Calculations on a Ge dangling bond with mixed back-bonding (two O, one Ge) near GeO2-covered Ge(001), model 2 (1.1 Å into the amorphous GeO2 from interface 1, total charge 0, reaction: Ge• + HCl → Ge-Cl + H) with HISS (remark: one path at one site in one model; the released atom ends up bonded, not free; may include a change elsewhere in the stack; the start is hardly a minimum; not checked against measurements) yield an EIS − E(DB⁰) − E(HCl, gas) of 0.64 eV.

With HSE06, we obtain for a Ge-centred dangling bond with Si₂Ge back-bonds near the SiO2/Si0.25Ge0.75(001) interface with Si0.25Ge0.75 at its own relaxed lattice constant (1.4 Å into the Si0.25Ge0.75 from interface 1, total charge 0, reaction: Ge• + HCl → Ge-Cl + H) (remark: one path at one site in one model; the released atom ends up bonded, not free; not checked against measurements) an EIS − E(DB⁰) − E(HCl, gas) of 0.85 eV, a transition-state energy, ETS, with the bare neutral dangling bond and HCl in the gas phase as the energy zero of 1.74 eV and an energy change from the isolated neutral dangling bond and gaseous HCl to the final state of 0.67 eV.

With r2SCAN, we obtain for an In DB (neighbors: 2 P, 1 O) near the Al2O3/InP(001) interface (In-terminated InP) (0.5 Å into the InP from interface 1, the upper cation-terminated (001) face of InP against Al2O3, total charge 0, reaction: In• + HCl → In-Cl + H) (remark: one path at one site in one model; the released atom ends up bonded, not free; not checked against measurements) an EIS − E(DB⁰) − E(HCl, gas) of -0.17 eV.

With RPBE, we obtain for a Ge-centred dangling bond with Si₂Ge back-bonds near the SiO2/Si0.5Ge0.5(001) interface with Si0.5Ge0.5 at its own relaxed lattice constant (0.9 Å into the Si0.5Ge0.5 from interface 1, total charge 0, reaction: Ge• + HCl → Ge-Cl + H) (remark: one path at one site in one model; the released atom ends up bonded, not free; an end point may not be fully relaxed; the path dips below its start; not checked against measurements) an EIS − E(DB⁰) − E(HCl, gas) of 1.55 eV.